1. SrCaMg2Co2Ga4 in P4/mmm: GGA-PBEsol magnetic moment 0.1 μB/atom
2. AgMnBr3 in C2/m: r2SCAN+rVV10 magnetic moment 1.0 μB/atom